Calculated properties

Crystal, System, Functional, Wiberg bond order from In to the ligand's O on N, WBO(In–OH), Smallest WBI between In and a coordinated water molecule, max Wiberg BO for In–aqua bonds
[In(NH2OH)(OH)(H2O)4]²⁺(aq), "octahedral, singlet, ligand bound by 1 O on N, protonated at amine N; ligand, in any protonation state: hydroxylamine", ωB97M-V/SMD//B3LYP-D4 with no outer waters, 0.42, 0.54, 0.28, 0.30